Computed values

r²SCAN+rVV10 run on CaMgSe2 in Fd-3m finished: atomic volume = 22.9 Å3/atom
r2SCAN run on Ba₃₁O₃₀(OH)Br in P1 finished: atomic volume = 21.5 Å3/atom
r2SCAN run on Sr3GaO in Imma finished: atomic volume = 26.8 Å3/atom
r2SCAN run on full-Heusler MgPd₂Sb finished: atomic volume = 17.1 Å3/atom
HSE06+D3 run on LiAlTeSe in Pna2₁ finished: atomic volume = 24.8 Å3/atom
HSE06+D3 run on Sn₃Sb₂O₈F₂ in P2₁/c finished: atomic volume = 13.1 Å3/atom
r2SCAN run on NbMo₃Co₄Si₄ in Cm finished: atomic volume = 12.2 Å3/atom
r2SCAN run on Li7Ti16N24 in Pmmm finished: atomic volume = 9.5 Å3/atom